DFT results

Task: estimate the LAK on r2SCAN geometries result for diamond-structure Si (Fd-3m) in which S replaces 0.781% of the atoms (N_S = 3.9×10²⁰ cm⁻³) (periodic array of neutral dopants, at the undoped r2SCAN lattice, no spin-orbit coupling) (remark: not checked against measurements; its carriers are neither clearly free nor bound).
Answer: doping-induced valence band edge shift (aligned at the host cores) -0.042 eV, retained spectral weight at the valence band maximum (VBM) 97 % and S-projected weight of the valence-band edge 0.6 %

Q: What does TASK on r2SCAN geometries give for AlSb (F-43m) with Ge on 1.56% of the Al sites (2.7×10²⁰ cm⁻³) (periodic array of neutral dopants, at the undoped r2SCAN+rVV10 lattice, no spin-orbit coupling) (remark: not checked against measurements)?
A: The doping-induced valence band edge shift (aligned at the host cores) is -0.006 eV, the retained spectral weight at the valence band maximum (VBM) is 100 %, the Ge-projected weight of the valence-band edge is 0.3 %, the VBM exchange splitting ΔE_ex (minority − majority) is 0.008 eV, the E_C(doped) − E_C(undoped) with the host cores aligned is 0.001 eV and the CBM spectral weight is 95 %.